Computed values

Calculations on the N-Cl pair (NO–ClO) in baddeleyite (ZrO2) (charge +3, spin 1/2, on the O site with 3 Zr at a mean 2.09 Å and the O site with 3 Zr at a mean 2.09 Å, about C1 symmetry, nucleus: Zr with 6 O at 2.07 to 2.34 Å and 1 N at 2.26 Å, 2.26 Å from the atom with the most spin) with HSE06 (remark: the isotropic part is numerically unsure by about 3 MHz; the isotropic part lacks core polarization) yield a principal ⁹¹Zr hyperfine value (smallest in size) of 4.93 MHz, a principal ⁹¹Zr hyperfine value (middle in size) of 6.59 MHz and a principal ⁹¹Zr hyperfine value (largest in size) of 8.15 MHz.